With transition-state theory on RPBE//r2SCAN+rVV10, we obtain for the reaction (O)2AlMe* + H2O → (O)2Al(OH)* + CH4 (co-reactant's ligand exchange; following O-H* + AlMe3 → O-AlMe2* + CH4 and then O-H* + O-AlMe2* → (O)2AlMe* + CH4; the grafted Al is bonded to one Al, two O and one OH of the surface) on hydroxylated α-Al2O3(0001), with 15.3 bridging OH per nm² (1.37 nm² cell) (remark: r2SCAN+rVV10 missed its lab check on barriers; a higher saddle may lie on the way) a log10 of the rate constant in s⁻¹ from the adsorbed state at 300 °C of -0.8 and a log10 of the rate constant in s⁻¹ from the adsorbed state at 400 °C of 1.1.

With ωB97X-D3(BJ), we obtain for gaseous MoCpCl(CO)2 (name: dicarbonylchloro(cyclopentadienyl)molybdenum) (remark: a ground state's spin is unsure) a Hirshfeld charge q(Mo) of 0.41 e, a net Hirshfeld charge on the C₅H₅ ligand of 0.05 e, a Hirshfeld charge q(Cl) of -0.29 e and a q_Hirshfeld per CO ligand of -0.09 e.

With r²SCAN, we obtain for PdHg (space group P2₁3) (r2SCAN structure) an areal ballistic conductance for transport normal to the (001) plane of 0.570 ×10¹⁵ S/m², an areal ballistic conductance for transport normal to the (110) plane of 0.574 ×10¹⁵ S/m² and an areal ballistic conductance for transport normal to the (111) plane of 0.579 ×10¹⁵ S/m².

With rev-vdW-DF2, we obtain for an osmium film strained to the in-plane lattice constant of monolayer MoS₂ (remark: the same calculation in r2SCAN+rVV10 missed its lab check on wetting) a per-atom energy of deposited monolayer 1 relative to the unstrained bulk metal (negative if the film wets the substrate) of 3.74 eV, a layer-resolved formation energy per atom, ML 2, relative to unstrained bulk metal of 0.47 eV, a layer-resolved formation energy per atom, ML 3, relative to unstrained bulk metal of 0.80 eV, a difference in surface energy between the 1 ML-covered and clean substrate, film atoms referenced to the bulk metal of 6.88 J/m2 and an adsorption energy per atom of the first monolayer, free-atom reference (positive = exothermic) of 4.97 eV.